DFT results

[HSE06] monoclinic ordered Ta0.5Nb0.5P [#7], neutral Ta antisite on the P site (site 2 of 2), 32-atom supercell, elemental reference states (remark: doubtful: it includes the strain energy of another functional's geometry): defect formation energy = 5.71 eV
[r2SCAN+D3(BJ)] monoclinic Sb4O5Br2 [#14], neutral Sb vacancy defect (3-fold site), 44-atom supercell, elemental reference states (remark: doubtful: it includes the strain energy of another functional's geometry): defect formation energy = 4.50 eV